Calculated properties

Crystal & Symmetry & Case & Functional & Remark & net magnetic moment μ [μB per atom] \\
\hline
orthorhombic Fe2Nb2O7 & Ima2, no. 46 & - & r²SCAN & - & 0.00 \\
orthorhombic Na2FeGeO4 & Pmn2_1, no. 31 & - & r²SCAN & - & 0.50 \\
hexagonal ScCo3B2 & P6/mmm, no. 191 & on the lattice of ErCo3B2 & GGA-PBEsol & - & 0.00 \\
CoZnO2 & P3m1 & - & GGA-PBE & not the ground state & 0.75 \\
Ca2FeMoBi4 & P-4m2 & at 4.5 GPa & GGA-PBE & - & 0.32 \\
tetragonal Fe3Co2Cu7 & P-4m2, no. 115 & - & GGA-PBEsol & - & 0.95 \\
TiV2RuO6 & R3 & - & r2SCAN+rVV10 & - & 0.40 \\
hexagonal CoCu & P-6m2, no. 187 & - & r²SCAN & - & 0.87 \\
tetragonal TiMn2P & I4_1/amd, no. 141 & - & GGA-PBE & - & 0.00 \\
rhombohedral PtFeNi2 & R3m, no. 160 & - & GGA-PBE & - & 1.07 \\
IrRhCo2 & Cm & -1% uniaxial strain along [010] & WC & - & 0.58 \\
spinel V3O4 & - & - & HSE & - & 1.00 \\
triclinic CoBiVO5 & P-1, no. 2 & - & r²SCAN & - & 0.38 \\
B1 ferrous oxide & - & +1.6% biaxial strain in the (111) plane & WC & - & 2.00 \\
VHfZrNbO8 & I-4 & at 1.5 GPa & r2SCAN+D3(BJ) & - & 0.17 \\
monoclinic NaNi3O2F6 & P2_1/c, no. 14 & - & r²SCAN & - & 0.58 \\